Simulation summary

According to HSE06, O_i in 4H-SiC (ground-state structure at each charge state q) (remark: not checked against measurements) has a formation energy relative to the unstrained crystal at -1.5% hydrostatic volume strain, charge -2, Fermi energy at the valence band edge of 222 meV, a formation energy relative to the unstrained crystal at +1.5% hydrostatic volume strain, charge -2, Fermi energy at the valence band edge of -217 meV, a strain-induced shift in formation energy under -2% in-plane biaxial strain on (001), q = -2, E_F = E_VBM of 324 meV, a strain-induced shift in formation energy under +2% in-plane biaxial strain on (001), q = -2, E_F = E_VBM of -675 meV, a change in defect formation energy at -1% strain under uniaxial stress along [100] for charge state -2, most favorable orientation, Fermi level at the VBM of -40 meV and a change in defect formation energy at +1% strain under uniaxial stress along [100] for charge state -2, most favorable orientation, Fermi level at the VBM of -170 meV.

At the scalar-relativistic CCSD(T) level, an isolated pair of neutral Ba and Lu atoms (lowest electronic state found, classical scattering by the repulsive part of the potential, by centre-of-mass energy) (remark: not checked against measurements; less sure, as one determinant describes the pair poorly) shows a cross section for momentum transfer at an energy of 100 eV of 5.90 Å², a cross section for momentum transfer at an energy of 300 eV of 3.72 Å² and a cross section for momentum transfer at an energy of 1000 eV of 2.11 Å².

According to CCSD(T)//ωB97X-D3(BJ), the gas-phase dissociative electron attachment e⁻ + SiMe2(vinyl) → SiMe2 + C2H3⁻ (remark: not checked against measurements) has a minimum energy thermochemically required for the reaction at 0 K of 2.41 eV.

According to ωB97M-V//ωB97X-D3(BJ), the gas-phase dissociative ionization e⁻ + MoCl3(NMe2) → MoCl2(NMe2) + Cl⁺ + 2 e⁻ (remark: not checked against measurements) has a minimum energy thermochemically required for the reaction at 0 K of 16.37 eV.

At the transition-state theory on r²SCAN+rVV10 level, the reaction O-[C5H13O2Si]* + RuCp2 → O-Ru(C5H5)* + [C5H13O2Si]C5H5 (RuCp2 = bis(cyclopentadienyl)ruthenium) at a full inhibitor layer of trimethoxy(propyl)silane (bound by Si(nPr)(OMe)3 + H* → SiC5H13O2* + CH4O; 2.8 per nm²), less one molecule per cell, on a-SiO2 with a surface OH coverage of 4.1 per nm² (surface cell area 1.45 nm², p = 10 Pa) (remark: not checked against measurements; a higher saddle may lie on the way; from a constrained structure, not a true saddle; one patch of a glass that a learned potential made; the separated products may be too high; the slab has a lower form; with estimated vibrations) shows a common logarithm of the net per-site reaction rate in s⁻¹ at 150 °C, competition from other reactions ignored of -37.7, a common logarithm of the net per-site reaction rate in s⁻¹ at 250 °C, competition from other reactions ignored of -30.6 and a common logarithm of the net per-site reaction rate in s⁻¹ at 350 °C, competition from other reactions ignored of -25.8.

According to r²SCAN+rVV10, Cl-covered Mo(100) at a coverage of 2.5 Cl atoms/nm², starting from the clean surface (0.79 nm² supercell) (remark: from a provisional projection; r2SCAN+rVV10's magnetism here may be an artefact) has a mean ICOHP per Cl–Mo bond, added Cl with 2 Mo neighbours of -2.56 eV and an average Cl–Mo ICOBI of added Cl atoms coordinated to 2 Mo of 0.38.

According to ωB97M-V/SMD//B3LYP-D4, the first transition state in the aqueous oxidation of the Si-H bond of Si(OSiH3)3-H (a cluster model of silicon's native oxide) by HOCl (3 further explicit waters, etchant at 1 mol/L, multistep oxidation; at this point: Si-O forms and H transfer) has a Si-H Wiberg bond order (bond to the leaving group) of 0.83, an intrinsic atomic orbital (IAO) charge on the Si center of 1.61 e, an IAO partial charge of the leaving hydrogen atom of -0.21 e and a forming-bond Si–O Wiberg index of 0.28.

At the scalar-relativistic LDA level, an isolated pair of neutral Mg and Ti atoms (lowest electronic state found, relative to the separate atoms) (remark: not checked against measurements) shows an interatomic potential at 1.6 Å of 6.154 eV, an interatomic potential at 1.8 Å of 2.824 eV, an interatomic potential at 2 Å of 1.014 eV, an interatomic potential at 2.2 Å of 0.002 eV, an interatomic potential at 2.4 Å of -0.536 eV and an interatomic potential at 2.6 Å of -0.776 eV.